Calculations on MoSSe [P3m1] with optB86b-vdW (remark: doubtful: it includes the strain energy of another functional's geometry) yield a formation energy of -0.86 eV per atom.
With HSE06, we obtain for GaAgSr₂ [P4/mmm] (remark: doubtful: it includes the strain energy of another functional's geometry) a formation energy of -0.25 eV per atom.
With RPA@r²SCAN, we obtain for CrIn4 [Im-3m] a formation energy of 0.02 eV per atom.
With r2SCAN, we obtain for Ni₂RuGe₄ [R3̄m] a formation energy of -0.13 eV per atom.
Calculations on Zn₂AuMgSe₄ [I4̄2m] with PBEsol yield a formation energy of -0.53 eV per atom.
Calculations on SnSiC₃ [R3̄m] with rVV10 yield a formation energy of 0.80 eV per atom.
With r2SCAN, we obtain for Pb₄SnSeTe₄ [C2/m] a formation energy of -0.49 eV per atom.
Calculations on AgAsO2 [P21/m] with SevenNet-0 (machine-learned potential) yield a formation energy of -0.73 eV per atom.
Calculations on NiFe₂Mn [R3̄m] with optB88-vdW (remark: doubtful: it includes the strain energy of another functional's geometry) yield a formation energy of 0.19 eV per atom.
Calculations on CuPd₄ [I4/mmm] with HSE06 yield a formation energy of -0.09 eV per atom.
Calculations on Zn₅Mg₃Ge₄ [P4̄3m] with LDA yield a formation energy of 0.00 eV per atom.
With rev-vdW-DF2, we obtain for FeCuP [P4/nmm] a formation energy of -0.35 eV per atom.